Simulation summary

When SrMg2P2 [P-3m1] is calculated with LAK, the net magnetic moment μ is 0.00 Bohr magnetons per atom.
We ran DFT-r2SCAN on Li2Mg3SnTe2 [P3m1] and found that its net magnetic moment μ is 0.00 Bohr magnetons per atom.
When Ba2LaNbO6 [C2/m] is calculated with DFT-r2SCAN, the net magnetic moment μ is 0.00 Bohr magnetons per atom.
As measured, Co2MnGa (Fm-3m) has a saturation moment per atom of 1.01 μB (cubic Heusler). We ran DFT-r2SCAN on Heusler Co₂MnGa and found that its net magnetic moment μ is 1.10 Bohr magnetons per atom.
When Cs2SbBr6 [Fm-3m] is calculated with r2SCAN+rVV10, the net magnetic moment μ is 0.00 Bohr magnetons per atom.
We ran PBE+U on monoclinic CoMn₂F₆ [#12] (remark: the magnetic order is undecided) and found that its net magnetic moment μ is 0.78 Bohr magnetons per atom.
When monoclinic Cs₃LuBr₆ [#14] is calculated with DFT-PBE, the net magnetic moment μ is 0.00 Bohr magnetons per atom.
We ran DFT-r2SCAN on NaMn4As3 [P4/mmm] and found that its net magnetic moment μ is 0.00 Bohr magnetons per atom.
When EuWO4 [I41/a] is calculated with DFT-r2SCAN, the net magnetic moment μ is 1.17 Bohr magnetons per atom.
We ran DFT-r2SCAN on tetragonal ZnGaAlTe₄ [#82] and found that its net magnetic moment μ is 0.00 Bohr magnetons per atom.
When hexagonal ScNiSi [#194] is calculated with DFT-r2SCAN, the net magnetic moment μ is 0.00 Bohr magnetons per atom.
When tetragonal cobalt(II) oxide [#136] is calculated with r2SCAN+U+rVV10, the net magnetic moment μ is 0.00 Bohr magnetons per atom.
When monoclinic ThGe₂O₆ [#12] is calculated with r2SCAN+rVV10, the net magnetic moment μ is 0.00 Bohr magnetons per atom.
We ran DFT-r2SCAN on SrBe2(PO4)2 [P21/c] and found that its net magnetic moment μ is 0.00 Bohr magnetons per atom.
We ran DFT-HSE06 on Ca2PbF6 [P-62m] and found that its net magnetic moment μ is 0.00 Bohr magnetons per atom.
We ran r2SCAN+U on monoclinic CoP₂O₇ [#4] and found that its net magnetic moment μ is 0.00 Bohr magnetons per atom.
When AuIn2AsTe2 [C222] is calculated with r2SCAN+rVV10, the net magnetic moment μ is 0.00 Bohr magnetons per atom.
We ran DFT-r2SCAN on Nb3C2N [P-3m1] and found that its net magnetic moment μ is 0.00 Bohr magnetons per atom.
When orthorhombic TlBiCu₂O₄ [#44] is calculated with r2SCAN+rVV10, the net magnetic moment μ is 0.00 Bohr magnetons per atom.
We ran r2SCAN+D4 on triclinic GaSe₃S₃Cl₃ [#2] and found that its net magnetic moment μ is 0.00 Bohr magnetons per atom.
We ran DFT-HSE06 on Ba2CdWO6 [C2/m] and found that its net magnetic moment μ is 0.00 Bohr magnetons per atom.
When tetragonal Cs₂ThF₆ [#139] is calculated with DFT-HSE06, the net magnetic moment μ is 0.00 Bohr magnetons per atom.
When cubic ScNiCuGa [#216] is calculated with DFT-PBE, the net magnetic moment μ is 0.00 Bohr magnetons per atom.
We ran DFT-r2SCAN on cubic CeAu₂Cd [#225] and found that its net magnetic moment μ is 0.29 Bohr magnetons per atom.